First-principles data

Formula; Symmetry; System; Method; Remark; Result
scandium osmium boride ScOsB2; Pnma; r2SCAN-relaxed structure, b < a < c; LAK + Boltzmann transport with a constant mean free path; the same calculation in r2SCAN missed its lab check; "ordinary weak-field Hall coefficient at 295 K (negative if electron-like) (field along a) -13.2 ×10⁻¹⁰ m³/C; ordinary weak-field Hall coefficient at 295 K (negative if electron-like) (field along b) 5.24 ×10⁻¹⁰ m³/C; ordinary weak-field Hall coefficient at 295 K (negative if electron-like) (field along c) 3.22 ×10⁻¹⁰ m³/C; ordinary weak-field Hall coefficient at 295 K (negative if electron-like) (averaged over directions) -1.58 ×10⁻¹⁰ m³/C"
gaseous ZrF2(OH); -; name: difluoro(hydroxo)zirconium; ωB97M-V//ωB97X-D3(BJ); -; "Zr 5s share of the extra electron's orbital in the relaxed anion 50 %; Zr 4d share of the extra electron's orbital in the relaxed anion 44 %; share of the extra electron's orbital in the relaxed anion that lies outside the free atoms' occupied shells 5 %; root-mean-square radius of the extra electron's orbital in the relaxed anion 2.2 Å"
reaction Al(CH3CH(CH2)CH3)2(CH3)* → Al(CH3CH(CH2)CH3)(CH3)* + CH3CH(CH2)CH3* on Al-terminated γ-TiAl(110); -; -; harmonic transition-state theory on RPBE//rev-vdW-DF2; -; "log10 of the backward rate constant in s⁻¹ (300 °C, per site at unit coverages) 7.4; log10 of the reaction probability per collision from the gas (300 °C) -9.6"
clean (100) surface of silicon with buckled dimers in a p(2×2) arrangement; -; one impact of a neutral 50 eV Ar atom, incident at 55° from the normal, on a line that passes 0.80 Å from Si at the top and 1.31 Å from Si 1.4 Å below the top, slab at 0 K, depths below the host's highest atom, negative above it; r2SCAN molecular dynamics; one trajectory, not a mean; "depth of the projectile (at 0.8 fs) -2.63 Å; depth of the projectile (at 5 fs) -2.25 Å; depth of the projectile (at 9.2 fs) -1.88 Å; depth of the projectile (at 13.5 fs) -1.51 Å; depth of the projectile (at 18 fs) -1.17 Å; depth of the projectile (at 19 fs) -1.11 Å"
the gas-phase reaction TiCp2Me2 + HF → TiCp2MeF + CH4; -; -; CCSD(T)//PBE0-D3(BJ); "not checked against measurements; the barrier from the reactants' complex may be much higher"; activation enthalpy at 298 K (one step, from separated reactants) 32.5 kJ/mol
a-SiO2 with an OH site density of 4.1 sites/nm²; -; "methoxo(methyl)bis(methylcyclopentadienyl)hafnium adsorbed on a full inhibitor layer of trimethoxy(propyl)silane (bound by Si(nPr)(OMe)3 + H* → SiC5H13O2* + CH4O; 2.8 per nm²), simulation cell cross-section 1.45 nm²"; HSE06-D3(BJ)//r2SCAN+rVV10; "not checked against measurements; one patch of a glass that a learned potential made; the slab has a lower form"; molecular adsorption energy (negative if bound) -0.75 eV
hydroxylated monoclinic HfO2(-111) with 2.3×10¹⁴ cm⁻² terminal and 2.3×10¹⁴ cm⁻² bridging OH groups; -; reaction O-H* + MoO2Cl2 → O-MoO2Cl* + HCl (first ligand exchange), periodic surface cell, 1.31 nm²; ωB97M-V//r2SCAN+rVV10; not checked against measurements; "adsorption energy before reaction (negative if bound) -2.34 eV; reaction energy (from the separated reactants to the separated products) -1.40 eV; reaction energy (from the separated reactants to the separated products, at the best site found) -1.80 eV; reaction energy (from the separated reactants to the adsorbed products, before desorption) -1.96 eV; desorption energy of the gaseous product 0.56 eV"
the gas-phase reaction [InMe2(vinyl)]2 → 2 InMe2(vinyl); -; -; a collision-limit estimate on PBE0-D3(BJ); not checked against measurements; "log10 of an upper bound on the high-pressure rate constant in s⁻¹ (200 °C) 10.7; log10 of an upper bound on the high-pressure rate constant in s⁻¹ (300 °C) 12.2"